Computed values

r2SCAN molecular dynamics run on molybdenum(IV) sulfide (MoS2), Mo primary knock-on atom (PKA), 2H form, one trajectory with 51.4 eV transferred to an atom bound to 6 sulfur atoms, supercell of 150 atoms at 0 K on the r2SCAN+rVV10 lattice, initial momentum approx. 3° off [-1010] and 38° off the direction toward a bonded neighbour, its line passing 1.5 Å from the S site 1.9 Å further on finished: number of molybdenum vacancies remaining = 1, number of sulfur vacancies remaining = 0.00, number of displaced atoms remaining (interstitial, off-site or antisite) = 3, number of replacement atoms (excluding antisites) = 1, final PKA distance d_final from its starting site = 1.8 angstrom